DFT results

At the DFT-PBEsol level, the (010) surface plane of Al$_{5}$Cu$_{3}$Ni$_{2}$ (space group Cm, No. 8) (4.0 Å film) shows an E$_{vac}$ − E$_{F}$ of 4.6 eV.